[rev-vdW-DF2] NO/Ir(111): d_min(N–Ir), adsorbate N to surface Ir = 2.07 Å, d(N–O) in the adsorbate = 1.21 Å